NbZr2CN2 in Imm2 / GGA-PBEsol / bulk modulus B0 275 GPa
CaPd2Sn in No. 166 / r²SCAN (remark: without LO-TO splitting) / maximum zone-center phonon frequency (no LO-TO splitting) 215 cm⁻¹